DFT results

MgZnSe2 (space group P-4m2), Sc on Zn's site, an ordered alloy by HSE -> nearest-neighbor Sc-Se distance (charge state 0) 2.61 Å, off-centre displacement of the Sc atom at charge 0 0.01 Å